First-principles data

According to r²SCAN, BaSrGa4O8 (P-31m) (remark: has imaginary modes) has a maximum imaginary frequency in the phonon spectrum (given as negative) of -33 1/cm, a maximum phonon frequency of 891 1/cm and a highest zone-center longitudinal optical phonon frequency of 891 1/cm.